EV93 gives a (10-10)-oriented surface of InNiY [#189] (19.1 Å thick) an electronic density of states near the Fermi level (within about 0.2 eV) of 0.830 states/eV per atom. r2SCAN+rVV10 gives a nanosheet of SnTaSSe3 [#6] (4 layers thick) an electronic density of states near the Fermi level (within about 0.2 eV) of 0.388 states/eV per atom. DFT (LDA) predicts that the (10-10) surface of ReB2-type RuB2 [P63/mmc] (10.0 Å film) (remark: doubtful) has an electronic density of states near the Fermi level (within about 0.2 eV) of 0.376 states/eV per atom. optPBE-vdW predicts that a (110)-oriented surface of AlNb2Ta [#123] (7.2 Å thick) has an electronic density of states near the Fermi level (within about 0.2 eV) of 1.207 states/eV per atom.